| formula | space group | system | theory | remark | surface energy σ [J/m2] |
|---|---|---|---|---|---|
| WCu4Al3 | P4/mmm, #123 | (110)-oriented surface, film thickness 9.7 Å | AM05 | doubtful: it includes the strain energy of another functional's geometry | 1.68 |
| Li2Ba2ThS5 | C2/m, #12 | (100)-oriented surface, film thickness 12.0 Å | SevenNet-l3i5 (machine-learned potential) | - | 0.44 |
| Y2IrNi | Fm-3m, #225 | (110)-oriented surface, film thickness 7.1 Å | DFT (PBEsol) | - | 1.39 |
| CdHgS2 | I-42d, #122 | (110)-oriented surface, film thickness 8.3 Å | optB88-vdW | doubtful: it includes the strain energy of another functional's geometry | 0.45 |
| Al2B2P3Sb | R3m | (11-20) surface, 7.3 Å film | DFT (r2SCAN) | - | 0.85 |
| In3PAs2 | Imm2, #44 | (100)-oriented surface, film thickness 8.5 Å | SevenNet-0 (machine-learned potential) | - | 0.43 |
| perovskite-type CdGeO3 | - | (100)-oriented surface, film thickness 10.6 Å | DFT (r2SCAN) | doubtful: the cells may differ in a second way, such as a distortion that only some of them made, so their differences needn't come from the stated change | 1.01 |
| rock-salt PuSb | - | (001)-oriented surface, film thickness 12.3 Å | BLYP | doubtful: it includes the strain energy of another functional's geometry | 0.37 |
| Y3ScIn4 | P4/mmm, #123 | (110)-oriented surface, film thickness 12.9 Å | hybrid DFT (HSE06) | doubtful: it includes the strain energy of another functional's geometry | 0.94 |
| CoTi2Ge2 | P4/mbm, #127 | (100)-oriented surface, film thickness 9.1 Å | DFT (r2SCAN) | - | 1.87 |
| MgAg2In | Fm-3m | (110) surface, 4.7 Å film | DFT (r2SCAN) | - | 0.73 |
| ScZr2Zn5 | I4/mmm, #139 | (100)-oriented surface, film thickness 4.4 Å | hybrid DFT (HSE06) | doubtful: it includes the strain energy of another functional's geometry | 1.50 |
| WPt5Cu4 | P4/mmm | (110) surface, 5.9 Å film | hybrid DFT (HSE06) | doubtful: it includes the strain energy of another functional's geometry | 2.11 |
| CoNiCu2 | R3m | (11-20) surface, 5.0 Å film | HISS | doubtful: it includes the strain energy of another functional's geometry | 1.52 |
| TiAu2Zn2 | Cmcm, #63 | (001)-oriented surface, film thickness 8.6 Å | hybrid DFT (HSE06) | doubtful: it includes the strain energy of another functional's geometry | 1.30 |
| Ni7Ge2Si | I4/mmm | (100) surface, 5.4 Å film | PET-OMat-S (machine-learned potential) | - | 1.67 |
| Sc6As5Se | C2/m, #12 | (010)-oriented surface, film thickness 17.2 Å | PET-MAD-S 1.6 (machine-learned potential) | - | 1.59 |
| BaAuIn2Si | I4mm | (100) surface, 9.2 Å film | DFT (PBEsol) | - | 0.75 |
| Ru2NiAl2 | I4mm | (110) surface, 6.2 Å film | optB86b-vdW | doubtful: it includes the strain energy of another functional's geometry | 2.25 |
| In4AlAs3Sb2 | Cm, #8 | (010)-oriented surface, film thickness 6.5 Å | hybrid DFT (HSE06) | doubtful: it includes the strain energy of another functional's geometry | 0.53 |
| Pd2Te2SeS | P21 | (100) surface, 18.3 Å film | DFT (r2SCAN) | doubtful: it includes the strain energy of another functional's geometry | 0.31 |
| Zn5S2Te3 | I-4m2, #119 | (100)-oriented surface, film thickness 8.2 Å | r2SCAN+rVV10 | - | 0.46 |
| Sr2HgGe | Fm-3m | (110) surface, 13.6 Å film | PET-OMAD-S (machine-learned potential) | - | 0.51 |
| FeNi5Ga2 | I4/mmm, #139 | (100)-oriented surface, film thickness 5.5 Å | DFT (r2SCAN) | - | 1.86 |